r2SCAN+U (on a learned potential's structures, which DFT didn't relax again where its forces were small, with any size correction from that potential's own relaxations) gives MgNiSiO4 in No. 74 (ion: O, by: vacancy, directions: 1) (remark: here with no correction for the supercell's size) an O vacancy migration barrier along the lowest-energy path of 1.70 eV.

r2SCAN+rVV10 (on a learned potential's structures, which DFT didn't relax again where its forces were small, with any size correction from that potential's own relaxations) gives Sn5O6 in No. 14 an O vacancy migration barrier along the lowest-energy path of 0.75 eV.

r2SCAN+rVV10 (on a learned potential's structures, which DFT didn't relax again where its forces were small, with any size correction from that potential's own relaxations) predicts that Hf2O3Se in No. 129 (ion: O, by: vacancy, directions: 1) (remark: here with no correction for the supercell's size) has an O vacancy migration barrier along the lowest-energy path of 0.33 eV.

r2SCAN+U (on a learned potential's structures, which DFT didn't relax again where its forces were small, with any size correction from that potential's own relaxations) gives TiVO3 in No. 148 (ion: O, by: vacancy, directions: 1) (remark: here with no correction for the supercell's size) an O vacancy migration barrier along the lowest-energy path of 1.25 eV.

r2SCAN+D4 (on a learned potential's structures, which DFT didn't relax again where its forces were small, with any size correction from that potential's own relaxations) predicts that NbAsO4 in Pnma (ion: O, by: vacancy, directions: 1) (remark: here with no correction for the supercell's size) has an O vacancy migration barrier along the lowest-energy path of 1.32 eV.

r2SCAN+U (on a learned potential's structures, which DFT didn't relax again where its forces were small, with any size correction from that potential's own relaxations) predicts that TiSnO4 in Pmma (ion: O, by: vacancy, directions: 1) has an O vacancy migration barrier along the lowest-energy path of 0.05 eV.